First-principles data

orthorhombic As2 Ca1 H2 Sr3 (Fmmm)
functional: DFT-PBEsol
mixing energy relative to Sr<sub>2</sub>AsH and Ca<sub>2</sub>AsH in the P4/mmm structure: 13.34 meV/atom